Computed values

Experimentally, W (Im-3m) has a bulk modulus of 311 GPa (bcc). LAK predicts that W has a bulk modulus of 306 GPa.

SevenNet-l3i5 (machine-learned potential) gives CdZnW2O8 (P2) a bulk modulus of 114 GPa.

PET-MAD-S 1.6 (machine-learned potential) gives Pt2Hf2S7Se (Cm) a bulk modulus of 44 GPa.

Stillinger-Weber (force field) gives Zn3Cd2S3Se2 (R3m) a bulk modulus of 74 GPa.